Simulation summary

monoclinic hafnium oxide (P2_1/c), hafnium-site zirconium next to hafnium-site tungsten, charge +1, spin 1/2, about C1 symmetry, nucleus: Hf with 7 O at 2.04 to 2.23 Å, 3.42 Å from the atom with the most spin by HSE → Voronoi atomic spin population ρ 0.006 electrons, local s-channel spin population (PAW-sphere projection) 0.001 electrons, Np↑ − Np↓ in the atom's PAW sphere 0.001 electrons, integrated d spin density inside the atomic PAW sphere 0.004 electrons
β-Si3N4 (P63/m), Ir on Si's site, charge -2, spin 1/2, about C1 symmetry, nucleus: Si with 4 N at 1.64 to 1.76 Å, 3.14 Å from the atom with the most spin by DD-PBE0 on HSE06 geometries (remark: the ground state is unsure) → Voronoi atomic spin population ρ 0.007 electrons
zinc-blende SiGe (F-43m), Zn on Si's site, an ordered alloy, charge -1, spin 1/2, about Cs symmetry, nucleus: Ge with 4 Si at 2.40 to 2.41 Å, 3.89 Å from the atom with the most spin, mean of 2 alike by PBEsol on HSE06 geometries (remark: probably depends on the cell's size) → Voronoi atomic spin population ρ 0.023 electrons
4H-silicon carbide (P6_3mc), platinum interstitial, 4H polytype, charge +1, spin 1/2, about C1 symmetry, nucleus: Si with 4 C at 1.85 to 1.93 Å and 1 Pt at 2.53 Å, 1.87 Å from the atom with the most spin by PBEsol on HSE06 geometries → Voronoi atomic spin population ρ 0.013 electrons
ordered Hf0.5Zr0.5O2 (Pc), hafnium-site silicon next to oxygen-site nitrogen, polar orthorhombic phase, Hf and Zr in alternate (001) planes, charge +2, spin 1/2, on the O site with 2 Hf and 2 Zr at a mean 2.19 Å, about C1 symmetry, nucleus: Si with 3 O at 1.64 to 1.66 Å and 1 N at 1.81 Å, part of the defect, 1.81 Å from the atom with the most spin by DD-PBE0 on HSE06 geometries → Voronoi atomic spin population ρ -0.001 electrons
hafnon (hafnium silicate), hafnium-site manganese, charge +2, spin 5/2, about Cs symmetry, nucleus: Mn with 6 O at 1.85 to 2.07 Å, part of the defect and with the most spin by r2SCAN on HSE06 geometries → Voronoi atomic spin population ρ 2.879 electrons
Si (silicon), substitutional tellurium dopant next to a substitutional tellurium dopant, charge +1, spin 1/2, about C3v symmetry, nucleus: Si with 4 Si at 2.34 to 2.36 Å, 5.75 Å from the atom with the most spin, mean of 3 alike by PBEsol on HSE06 geometries (remark: probably depends on the cell's size) → Voronoi atomic spin population ρ 0.005 electrons
monoclinic zirconia, zirconium-site niobium next to zirconium-site germanium, charge -2, spin 1/2, about C1 symmetry, nucleus: O with 1 Nb at 2.02 Å and 2 Zr at 2.11 to 2.16 Å, 2.02 Å from the atom with the most spin by r2SCAN on HSE06 geometries → Voronoi atomic spin population ρ 0.031 electrons
InP (indium phosphide), indium-site cadmium next to phosphorus-site carbon, charge -1, spin 1/2, about C3v symmetry, nucleus: In with 4 P at 2.56 to 2.57 Å, 6.24 Å from the atom with the most spin, mean of 3 alike by PBEsol on HSE06 geometries → Voronoi atomic spin population ρ 0.004 electrons
Ge (germanium), substitutional sulfur dopant next to a substitutional gallium dopant, at the measured lattice, charge 0, spin 1/2, about C3v symmetry, nucleus: Ge with 4 Ge at 2.45 Å, 6.11 Å from the atom with the most spin, mean of 6 alike by DD-PBE0 on HSE06 geometries (remark: the cell is far too small for this state; sensitive to the k-mesh) → Voronoi atomic spin population ρ 0.012 electrons
cassiterite (tin dioxide), tin-site zinc next to tin-site antimony, charge 0, spin 1/2, about Cs symmetry, nucleus: Sn with 6 O at 2.06 to 2.08 Å, 4.8 Å from the atom with the most spin, mean of 2 alike by r2SCAN on HSE06 geometries → Voronoi atomic spin population ρ 0.000 electrons
zinc-blende GaP (F-43m), Ga on P's site, charge 0, spin 1, about C3v symmetry, nucleus: Ga with 4 P at 2.35 to 2.36 Å, 6.05 Å from the atom with the most spin, mean of 3 alike by HSE (remark: the ground state is unsure) → Voronoi atomic spin population ρ 0.009 electrons, local s-channel spin population (PAW-sphere projection) 0.002 electrons, Np↑ − Np↓ in the atom's PAW sphere 0.007 electrons, integrated d spin density inside the atomic PAW sphere 0.002 electrons
alpha-Al2O3 (R-3c), Ga on Al's site next to Ga on Al's site, charge +1, spin 1/2, about C1 symmetry, nucleus: Al with 6 O at 1.85 to 1.97 Å, 3.31 Å from the atom with the most spin by PBEsol on HSE06 geometries → Voronoi atomic spin population ρ 0.000 electrons
cubic Y2O3 (Ia-3), Ca on Y's site next to Ge on Y's site, charge +2, spin 1, on the Y site with 6 O at a mean 2.28 Å and the Y site with 6 O at a mean 2.28 Å, about C1 symmetry, nucleus: Y with 6 O at 2.20 to 2.46 Å, 4.7 Å from the atom with the most spin by HSE → Voronoi atomic spin population ρ -0.013 electrons, local s-channel spin population (PAW-sphere projection) -0.002 electrons, Np↑ − Np↓ in the atom's PAW sphere -0.007 electrons, integrated d spin density inside the atomic PAW sphere -0.015 electrons
hexagonal lanthanum oxide (P-3m1), oxygen-site nitrogen next to lanthanum-site aluminum, charge +2, spin 1/2, on the O site with 4 La at a mean 2.39 Å, about C1 symmetry, nucleus: La with 7 O at 2.33 to 2.82 Å and 1 N at 2.88 Å, 2.88 Å from the atom with the most spin by DD-PBE0 on HSE06 geometries → Voronoi atomic spin population ρ 0.007 electrons
low quartz (silica), missing silicon atom next to oxygen-site sulfur, charge +1, spin 1/2, about C1 symmetry, nucleus: Si with 4 O at 1.58 to 1.82 Å, part of the defect, 5.61 Å from the atom with the most spin by DD-PBE0 on HSE06 geometries (remark: this charge is never the stable one) → Voronoi atomic spin population ρ 0.000 electrons
C (Fd-3m), Au on C's site, charge -2, spin 1/2, about Cs symmetry, nucleus: Au with 7 C at 1.91 to 2.53 Å, part of the defect, 1.92 Å from the atom with the most spin by r2SCAN on HSE06 geometries → Voronoi atomic spin population ρ 0.244 electrons
sinoite (disilicon dinitride oxide), silicon-site phosphorus next to silicon-site boron, charge +1, spin 1/2, about C1 symmetry, nucleus: P with 1 O at 1.56 Å and 3 N at 1.63 to 1.66 Å, part of the defect, 4.17 Å from the atom with the most spin by r2SCAN on HSE06 geometries (remark: not fully relaxed) → Voronoi atomic spin population ρ 0.001 electrons